Computed values

(0001) surface of wurtzite CoO bearing 5.7 bridging OH groups per square nanometre, representing cobalt native oxide, reaction Ru(EtCp)2 → C14H17Ru* + H* (by C-H scission, and then H2O leaves to the gas; Ru(EtCp)2 = bis(ethylcyclopentadienyl)ruthenium) at a full inhibitor layer of (dimethylamino)trimethylsilane (bound by SiMe3(NMe2) + H* → SiC3H9* + C2H7N; 2.8 per nm²), less one molecule per cell,, 1.40 nm² surface unit cell; r2SCAN+rVV10; reacting H–O bond distance at the saddle point 1.22 Å; reacting C–Co bond distance at the saddle point 2.14 Å; reacting C–H bond distance at the saddle point 1.42 Å; reacting O–Co bond distance at the saddle point 2.79 Å
bare TiN(100), reaction [C8H17O3P]H* + MoO2Cl2 → [C8H17O3P]MoOCl2(OH)* at a full inhibitor layer of octylphosphonic acid (bound by OctPO3H2 → PC8H18O3* + ½ H2; 5.0 per nm²), less one molecule per cell,, 1.78 nm² cell; r2SCAN+rVV10 (remark: its electronic state is in doubt); shorter reacting H-O distance at the transition state 1.11 Å; longer reacting H–O bond distance at the saddle point 1.38 Å; reacting Mo–O bond distance at the saddle point 2.18 Å
OH-terminated amorphous HfO$_2$ (6.7 OH nm⁻²), reaction O-H* + Hf(NO3)4 → O-Hf(NO3)3* + HNO3 at a full inhibitor layer of butanethiol (bound by BuSH + OH* → C4H9S* + H2O; 3.3 per nm²), less one molecule per cell,, 1.19 nm² surface unit cell; r2SCAN+rVV10 (remark: an unconfirmed saddle; one patch of a glass that a learned potential made); shorter reacting H-O distance at the transition state 0.98 Å; longer reacting H–O bond distance at the saddle point 1.96 Å; reacting hafnium–oxygen distance at the transition state, shortest of 3 2.10 Å; longest of 3 reacting Hf–O distances in the TS geometry 2.90 Å
methylated a-SiO$_2$ (SiOCH model) with 2.8 Si-CH$_3$ and 1.4 OH per nm², reaction O-H* + Si(OH)(OtBu)3 → O-Si(OH)(OtBu)2* + tBuOH (Si(OH)(OtBu)3 = tris(tert-butoxy)(hydroxy)silane) at a full inhibitor layer of (dimethylamino)trimethylsilane (bound by SiMe3(NMe2) + H* → SiC3H9* + C2H7N; 0.7 per nm²), 1.45 nm² surface unit cell; r2SCAN+rVV10 (remark: one patch of a glass that a learned potential made; the slab may have a lower form); shorter reacting H-O distance at the transition state 1.02 Å; longer reacting H–O bond distance at the saddle point 1.50 Å; shorter reacting Si-O distance at the transition state 1.80 Å; longer reacting Si–O bond distance at the saddle point 2.07 Å
amorphous MoO$_3$, OH coverage 4.1 nm⁻² (native MoOx model), reaction Ru(EtCp)2 → C14H17Ru* + H* (by C-H scission; Ru(EtCp)2 = bis(ethylcyclopentadienyl)ruthenium) at a full inhibitor layer of pyridine (bound by pyridine → C5H4N* + H*; 2.0 per nm²), less one molecule per cell,, 1.46 nm² surface unit cell; r2SCAN+rVV10 (remark: an unconfirmed saddle; its electronic state is in doubt; one patch of a glass that a learned potential made); reacting H–O bond distance at the saddle point 1.22 Å; reacting C–Mo bond distance at the saddle point 2.43 Å; reacting C–H bond distance at the saddle point 1.37 Å; reacting O–Mo bond distance at the saddle point 2.10 Å